* SnSi2Ge3 [P3m1], neutral Sn-on-Si antisite (site 1 of 2), 24-atom cell: LDA+SOC density of electronic states g(E) within roughly 0.4 eV on either side of the Fermi level 0.091 states/eV per atom
* sodium trivanadate [P21/m, No. 11], Hf(V) defect (5-fold site), 16.7% Hf-doped: r²SCAN+rVV10 M_tot per cell 1 μ_B, largest atomic spin magnetic moment 0.573 μ_B
* Al2SeS [Pmn21], neutral Al vacancy (next to 1 Al and 3 S), 32-atom cell: PBE computed maximum gap around the Fermi energy 1.462 eV, computed occupied-unoccupied gap 0.000 eV
* GaSc2AlN4 [Pm, No. 6]: PET-OMat-S (machine-learned potential) average volume per atom 12.8 Å³ per atom
* Ta2NbCN2 (010) [Amm2, No. 38], 18.3 Å thin film: r²SCAN+rVV10 (remark: doubtful: it includes the strain energy of another functional's geometry) surface formation energy 3.69 J/m²
* LaFeO3 [R-3c]: PBEsol net magnetic moment μ 0.61 Bohr magnetons per atom [experiment: LaFeO3 (orthorhombic perovskite, Pnma): saturation moment per atom = 0.0088 μB (single crystal, in a saturating field, weak ferromagnetic moment of canted antiferromagnet)]
* W3Mo2 (110) [C2/m, No. 12], 4.2 Å thin film: PBE (remark: doubtful: it includes the strain energy of another functional's geometry) surface formation energy 3.14 J/m²
* Sn3Ge3H2, free-standing 2D crystal, F substituted for the outermost H atoms: PBEsol ionisation energy 6.66 eV
* TiC [P63/mmc]: PBEsol a-axis lattice constant 3.583 Å, lattice parameter c 4.251 Å, density ρ 4.207 g/cm^3, average distance from each atom to its closest neighbor 2.069 Å, shortest interatomic contact 2.069 Å [experiment: a = 3.06 Å (hexagonal martensite, deformation-induced martensite); TiC (Fm-3m): density = 4.92 g/cm³ (298 K)]
* Cs4SnTe2S2 [Cmm2, No. 35]: PBEsol average nearest-neighbor distance for tellurium atoms 2.789 Å
* B2 TiZn [Pm-3m], (110) surface, 11.0 Å film: PBEsol WF 4.40 eV
* rutile hafnium dioxide (100) [P42/mnm, No. 136], 12.1 Å thin film: PBE ionisation energy 7.71 eV